When interstitial Si in zinc-blende CdTe in F-43m is calculated with DFT-HSE06 (remark: a lower state may be missing; this method missed its lab check), the lowest stable defect charge state is 0.00 e. We ran LC-ωPBE-D3(BJ)/SMD//B3LYP-D4 on aqueous-phase Si-N cleavage by HF + HCl in Si(NH2)F2-NHSiH3 (SiN cluster model) (3 further explicit waters, etchant at 1 mol/L, its parts already together, associative path) (remark: this method missed its lab check) and found that its free energy of the fourth transition state (Si–N bond breaking with hydrogen transfer) with respect to the isolated reactants at 25 °C is -47.7 kJ/mol and its ΔG of the product complex vs. separated reactants (25 °C) is -108.2 kJ/mol.